First-principles data

compound	space group	system	functional	remark	result	measured
TaNi₂Al₃	P4/mmm	-	HSEsol	-	atomic volume 13.0 Å³ per atom	-
MnCl₂Br₂	P-1	-	GW (G0W0 from r2SCAN)	-	theoretical widest DOS gap near the Fermi level EF 1.653 eV; theoretical HOMO-LUMO energy gap ΔEHL 1.653 eV	-
RhPO₅	C2/c	neutral phosphorus self-interstitial, 28-atom supercell	PBEsol+DMFT	-	largest long-lived d-shell local moment in the paramagnetic state 0.771 μB; instantaneous d-shell moment (maximum over sites) 1.443 μB	-
WAl	-	thin (001)-oriented layer, t ≈ 11 Å, outermost Al atoms replaced with Ni	MS-B86bl	-	E_vac − EF 4.05 eV	-
NbRh3	Pm-3m	Ca substituting for Nb, 25% Ca	GGA-PBEsol	-	electronic DOS in a window of about ±0.4 eV centered on the Fermi energy 0.828 states/eV per atom	-
Rh₅Pt₂ (1 0 0) surface	I4/mmm	d_slab = 4.0 Å	HSE	-	electronic DOS in a window of about ±0.2 eV centered on the Fermi energy 0.939 states/eV per atom	-
NbPd₂	-	thin (110)-oriented layer, thickness ≈ 9 Å	DFT-LDA	-	theoretical electronic band gap 0.00 eV	-
Mg7Sb	P-6m2	neutral Mg vacancy (site 1 of 3), 48-atom cell, Mg-rich	vdW-DF-cx	doubtful: it includes the strain energy of another functional's geometry	defect formation enthalpy ΔHf 0.93 eV	-
Y₂C₃N₆	C2/m	-	AM05	-	theoretical widest DOS gap near the Fermi level EF 2.394 eV; theoretical HOMO-LUMO energy gap ΔEHL 2.394 eV	-
Ta2WN3	P31m	Nb substituting for Ta, 1 in 12	GGA-PBEsol	doubtful: the cell's symmetry or starting geometry may have kept it from a lower structure	energy of substitution -0.08 eV	-
Fe₃Ni	R-3m	neutral nickel vacancy defect, 32-atom supercell	mBEEF	-	electronic DOS in a window of about ±0.4 eV centered on the Fermi energy 0.670 states/eV per atom; spin polarization around the Fermi energy -58.36 %; total spin magnetic moment of the cell 71.81 μB; largest local spin magnetic moment μ_spin 2.827 μB	-
PoBiBr	P3m1	free-standing 2D crystal, layer count 2	rVV10	-	theoretical min. direct gap 0.470 eV	-
Hf2ZrTaS8	P2/m	neutral S vacancy (site 3 of 4), 24-atom cell	GAM	-	electronic DOS in a window of about ±0.4 eV centered on the Fermi energy 0.467 states/eV per atom	-
K₂AgAuS₂ (1 0 0) surface	C2/m	d_slab = 12.1 Å	HSE	-	theoretical electronic band gap 2.93 eV	-
CsAuTe2Se	C2/c	(001) surface, 11.4 Å film	GGA-PBEsol	-	IP 4.66 eV	-
Tl₂Cu₂GeTe₄ (1 1 0) surface	Fmm2	d_slab = 16.5 Å	r²SCAN	-	surface energy γ 0.17 J m⁻²	-
NbMoSi	Pnma	-	PET-MAD-S 1.6 (machine-learned potential)	without LO-TO splitting	highest optical phonon frequency at Γ 417 cm^-1	-
AgCuAl₃	I4mm	-	EAM (force field)	-	stiffness matrix element C44 41.37 GPa; Poisson's ratio νH in the Hill approximation 0.354	-
V₂O₅	C2/m	-	r²SCAN	doubtful: it includes the strain energy of another functional's geometry	ΔEf -2.47 eV/atom	V2O5 (Pmmn): formation enthalpy -373 kcal/mol, or -2.31 eV/atom (298 K)
Sc₄Ir₂Rh	R-3m	-	PET-OMat-S (machine-learned potential)	-	stiffness matrix element C44 53.29 GPa; Poisson's ratio νH in the Hill approximation 0.350; aggregate compressional wave velocity VP 4.621 km s⁻¹; transverse elastic wave velocity in the polycrystal 2.219 km s⁻¹; Debye temperature ΘD from the average sound velocity 279.0 K	-
LuMn₂Ge₂ (1 0 0) surface	I4/mmm	d_slab = 7.7 Å	GGA-PBEsol	-	E_vac − EF 4.34 eV	-
RbMgIrCl₆ (11-20) surface	P312	d_slab = 9.4 Å	GGA-PBEsol	-	theoretical min. direct gap 0.850 eV	-
PtAgF6	P-31c	O substituting for F, 8.33% O	GGA-PBEsol	-	electronic DOS in a window of about ±0.4 eV centered on the Fermi energy 0.697 states/eV per atom	-
AgIn₃	Pm-3m	neutral silver antisite on the indium site (8-fold site), 24-atom supercell	DFT-LDA	doubtful	electronic DOS in a window of about ±0.4 eV centered on the Fermi energy 0.399 states/eV per atom	-
YRh₄Si₂	P4₂/mnm	indium atom occupying a silicon lattice site, on 1 of 8 sublattice sites	GGA-PBEsol	-	electronic DOS in a window of about ±0.4 eV centered on the Fermi energy 0.662 states/eV per atom	-
SrMnZrN₃	-	thin (110)-oriented layer, slab thickness of about 9 Å, indexed in the ordered cell, Sr atoms nearest the surface replaced with Ca	r²SCAN	-	largest local spin magnetic moment μ_spin 2.142 μB	-
Ba₂BiTaO₆	R-3	niobium atom occupying a bismuth lattice site, on 1 of 4 sublattice sites	GGA-PBEsol	doubtful: two programs disagree under PBEsol	largest local spin magnetic moment μ_spin 0.875 μB	-
CoSe	P-3m1	-	HISS	-	electronic DOS in a window of about ±0.4 eV centered on the Fermi energy 0.658 states/eV per atom	-
Fe5CoNi4	P4/mmm	-	PET-OMat-S (machine-learned potential)	without LO-TO splitting	highest optical phonon frequency at Γ 287 cm^-1	-
CsYbCl₃	R-3m	barium atom occupying a cesium lattice site, on 1 of 7 sublattice sites	r²SCAN	-	energy of substitution 1.98 eV	-
HgSb₂SeSCl₂	Cm	-	HSE	doubtful: it relaxed to a cell whose proportions differ from the given one's by over 8%	theoretical electronic band gap 1.78 eV	-
Hf₂Ti₄In₃ (1 0 0) surface	C2/m	d_slab = 6.9 Å	HSEsol	-	theoretical electronic band gap 0.00 eV	-